{"compound": "the aqueous cleavage of the Si-N bond of Si(OH)3-NHSiH3 (a cluster model of silicon nitride) by HF", "system": "no further explicit waters, etchant at 1 mol/L, associative path", "method": "r2SCAN-D4/SMD//B3LYP-D4", "remark": "this method missed its lab check; ωB97M-V's Si-N barriers are far below those from measured etch rates", "ΔG‡ at 25 °C (maximum rise in G from the reactants or any prior minimum) [kJ mol⁻¹]": 44.7, "log10 k (Eyring, per bond, k in s⁻¹, 25 °C, 1 M etchant)": 5.0}
{"compound": "the aqueous cleavage of the Si-H bond of SiH(GeH3)(OH)-H (a cluster model of SiGe) by OH⁻", "system": "3 further explicit waters, etchant at 1 mol/L, an alternative to the lowest path found, associative path", "method": "ωB97M-V/C-PCM//B3LYP-D4", "remark": "this method missed its lab check", "ΔG‡ at 25 °C (maximum rise in G from the reactants or any prior minimum) [kJ mol⁻¹]": 54.0}
{"compound": "gallium silicate model compound SiF3-OGa(OH)2(H2O) undergoing Si–O cleavage by HF in aqueous medium", "system": "3 additional explicit water molecules, 1 M etchant, associative pathway, not the lowest path found", "method": "ωB97M-V/SMD//B3LYP-D4", "remark": "this method missed its lab check; the metal has fewer neighbors than in many solids, so may react far more easily than its film; the metal may hold too few waters; forms with a further bridge, which can be much lower, were left out", "ΔG‡ at 25 °C (maximum rise in G from the reactants or any prior minimum) [kJ mol⁻¹]": 37.8}
{"compound": "the aqueous cleavage of the Si-O bond of Si(OH)F2-OSi(OH)3 (a cluster model of SiO2) by OH⁻ with N(CH3)4⁺", "system": "3 further explicit waters, etchant at 1 mol/L, its parts already together, associative path", "method": "LC-ωPBE-D3(BJ)/SMD//B3LYP-D4", "remark": "this method missed its lab check", "ΔG‡ at 25 °C (maximum rise in G from the reactants or any prior minimum) [kJ mol⁻¹]": 75.8, "log10(k_Eyring/s⁻¹) per bond at 25 °C with 1 mol/L pre-associated etchant": -0.5}
{"compound": "H3PO4-mediated Si–O bond hydrolysis in Si(OH)3–OSi(OH)2F (SiO2 cluster model) in water", "system": "3 additional explicit water molecules, 1 M etchant, associative pathway, not the lowest path found", "method": "ωB97M-V/C-PCM//B3LYP-D4", "remark": "this method missed its lab check", "ΔG‡ at 25 °C (maximum rise in G from the reactants or any prior minimum) [kJ mol⁻¹]": 77.7}
{"compound": "aqueous-phase attack of the HF2⁻ ion that cleaves the Si–N bond of Si(OH)3-NH2 (a cluster representing silicon nitride)", "system": "1 M etchant, no further explicit water, associative pathway, an alternative to the lowest one found", "method": "LC-ωPBE-D3(BJ)/SMD//B3LYP-D4", "remark": "this method missed its lab check; with so few waters the barrier may be far off; ωB97M-V's Si-N barriers are far below those from measured etch rates", "ΔG‡ at 25 °C (maximum rise in G from the reactants or any prior minimum) [kJ mol⁻¹]": 55.6}
{"compound": "the aqueous cleavage of the Ta-O bond of TaO(OH)2-OTaO(OH)2 (a cluster model of Ta2O5) by HF2⁻", "system": "4 further explicit waters, etchant at 1 mol/L, a path on which the metal first binds the new group", "method": "r2SCAN-D4/SMD//B3LYP-D4", "remark": "this method missed its lab check; the metal has fewer neighbors than in many solids, so may react far more easily than its film; the metal may hold too few waters; ωB97M-V's barriers on metals are below measured ones; forms with a further bridge, which can be much lower, were left out", "ΔG‡ at 25 °C (maximum rise in G from the reactants or any prior minimum) [kJ mol⁻¹]": 53.5, "log10 k (Eyring, per bond, k in s⁻¹, 25 °C, 1 M etchant)": 3.4}
{"compound": "aqueous acid hydrolysis (H3O⁺) of the Si-O bond joining Si(C2H5)(CH3)2 and OSiH3 in a silylated-oxide or low-k-film cluster model", "system": "3 additional explicit water molecules, 1 M etchant, associative pathway, not the lowest path found", "method": "PBE0-D3(BJ)/SMD//B3LYP-D4", "remark": "this method missed its lab check; probably too high, as the hydronium must stay beside the bond", "ΔG‡ at 25 °C (maximum rise in G from the reactants or any prior minimum) [kJ mol⁻¹]": 105.2}
{"compound": "breaking of the Si-O bond in a cluster model of SiO2, SiF3-OSiH3, on reaction with H3PO4 in the aqueous phase", "system": "4 additional explicit water molecules, 1 M etchant, associative pathway, not the lowest path found", "method": "LC-ωPBE-D3(BJ)/SMD//B3LYP-D4", "remark": "this method missed its lab check", "ΔG‡ at 25 °C (maximum rise in G from the reactants or any prior minimum) [kJ mol⁻¹]": 43.0}
{"compound": "H3PO4-assisted aqueous Si–N bond hydrolysis at SiF2-NH in the cyclic silicon nitride cluster model SiF2NH(SiH2NH)", "system": "associative attack at 1 molar etchant, with 3 more water molecules included explicitly", "method": "LC-ωPBE-D3(BJ)/SMD//B3LYP-D4", "remark": "this method missed its lab check; another path, with a much lower barrier, may be taken instead; ωB97M-V's Si-N barriers are far below those from measured etch rates", "ΔG‡ at 25 °C (maximum rise in G from the reactants or any prior minimum) [kJ mol⁻¹]": 48.0, "log10 k (Eyring, per bond, k in s⁻¹, 25 °C, 1 M etchant)": 4.4}
{"compound": "the aqueous cleavage of the Si-Si bond of SiH2(SiH3)-SiH3 (a cluster model of silicon) by HF", "system": "6 further explicit waters, etchant at 1 mol/L, an alternative to the lowest path found, direct path with no adduct", "method": "ωB97M-V/C-PCM//B3LYP-D4", "remark": "this method missed its lab check", "ΔG‡ at 25 °C (maximum rise in G from the reactants or any prior minimum) [kJ mol⁻¹]": 120.9}
{"compound": "splitting of GeF3-OGe(OH)3 (GeO2 model cluster) at the Ge–O bond by H2O2 (its O–O bond remaining unbroken) under aqueous conditions", "system": "associative attack at 1 molar etchant, with 3 more water molecules included explicitly", "method": "ωB97M-V/SMD//B3LYP-D4", "remark": "this method missed its lab check", "overall free-energy barrier ΔG‡ (25 °C, largest climb from the reactants or any earlier minimum, even an off-pathway one) [kJ mol⁻¹]": 46.6, "log10 k (Eyring, per bond, k in s⁻¹, 25 °C, 1 M etchant)": 4.6}